Computed values

compound	symmetry	system	functional	mean Si–As distance over 4 neighbors of the defect Si atom in a 64-site cell with one k-point [Å]
CuAu-I ordered InGaAs2	P-4m2, #115	Si incorporated on the In sublattice (Si_In), In and Ga in alternate (001) planes (the real alloy is mostly random), charge +1, D2d symmetry	HSE06 at r²SCAN's lattice	2.417